Computed values

With DFT (PBEsol), we obtain for antipolar orthorhombic (Pbca) ZrO2 with Mg on 3.12% of the cation sites and compensating vacancies on 1.56% of the O sites (clamped to the polar phase's (111) plane at 0% biaxial strain, in its own lowest orientation, one quasi-random Zr31MgO63 cell) (remark: not checked against measurements) a ΔE vs. polar Pca21 film of -7.1 meV per formula unit.
Calculations on an isolated neutral Mo–Os atom pair (lowest-lying state found, unrestricted orbitals) with scalar-relativistic LDA (remark: unlike r2SCAN's) yield an excess of α over β electrons at an interatomic distance of 0.6 Å of 2 and an excess of α over β electrons at an interatomic distance of 1.2 Å of 2.